First-principles data

Q: What does r2SCAN+rVV10 give for the C12H10O2PbS2 (102) surface (P2_1/c) (a half-occupied layer of H termination above a half-occupied layer of H, a half-occupied layer of HC, a half-occupied layer of C, a half-occupied layer of CS, a half-occupied layer of C, a half-occupied layer of C, a half-occupied layer of O, a half-occupied layer of PbH2C2, a half-occupied layer of O, a half-occupied layer of C, a half-occupied layer of C, a half-occupied layer of CS, a half-occupied layer of C, a half-occupied layer of HC, a half-occupied layer of H, a half-occupied layer of H and H, from the bulk band edges)?
A: The electron affinity χ is 3.6 eV.

Q: What does HSE06 give for the MgMnSe2 (100) surface (P-4m2) (MgSe termination above MnSe, from the bulk band edges)?
A: The electron affinity χ is 3.1 eV.

Task: estimate the r2SCAN+U result for the Mn5O8 (100) surface (C2/m) (Mn termination above 4 O, from the bulk band edges).
Answer: electron affinity χ 3.2 eV

Task: estimate the HSE06 result for the (101) surface of beta-CdP2 (P43212) (ending in CdP over P, from the bulk band edges).
Answer: electron affinity χ 3.4 eV

Task: estimate the r2SCAN result for the Ag3F7Pd (110) surface (Cm) (F termination above Ag, from the bulk band edges).
Answer: electron affinity χ 6.7 eV

Q: What does HSE06 give for the β-plumbous oxide (201) surface (Pbcm) (Pb termination above a half-occupied layer of O and Pb, from the bulk band edges)?
A: The electron affinity χ is 2.5 eV.

Task: estimate the HSE06 result for the orthorhombic beryllium silicon nitride (110) surface (Pna2_1) (BeN termination above BeN and SiN, from the bulk band edges).
Answer: electron affinity χ 1.8 eV

Task: estimate the HSE06 result for the low-temperature 4H-strontium manganese trioxide (001) surface (O termination above Mn, from the bulk band edges).
Answer: electron affinity χ 5.3 eV

Task: estimate the HSE06 result for the (110) surface of spinel MgSc2Se4 (Fd-3m) (ending in half a plane of Se over half a plane of Sc, half a plane of Se and MgScSe2, from the bulk band edges).
Answer: electron affinity χ 4.4 eV

Q: What does r2SCAN give for the F6GaInMg (2-1-14) surface (P312) (F6GaInMg termination above F6GaInMg, from the bulk band edges)?
A: The electron affinity χ is 2.6 eV.

Q: What does HSE06 give for the CuSScSrTe2 (011) surface (Cmcm) (Cu termination above Te, from the bulk band edges)?
A: The electron affinity χ is 4.3 eV.

Q: What does HSE06 give for the AsGaSe5Sr2 (010) surface (Cmc2_1) (a half-occupied layer of Se termination above Se, from the bulk band edges)?
A: The electron affinity χ is 4.3 eV.

Q: What does HSE06 give for the olivine manganese(III) orthophosphate (010) surface (O termination above MnPO2, from the bulk band edges)?
A: The electron affinity χ is 6.1 eV.

Task: estimate the r2SCAN result for the (130) surface of AgSnO(PO4) (C2/c) (ending in 2 O over 2 O and O, from the bulk band edges).
Answer: electron affinity χ 4.6 eV

Task: estimate the r2SCAN result for the GeIn2S4 (100) surface (Pnma) (S termination above Ge, from the bulk band edges).
Answer: electron affinity χ 5.0 eV

Q: What does r2SCAN+rVV10 give for the (101) surface plane of dirubidium tetrathiomolybdate (Rb2MoS4) (Pnma) (Rb termination above 2 S, S, Mo, Rb, RbS2 and S, from the bulk band edges)?
A: The electron affinity χ is 3.4 eV.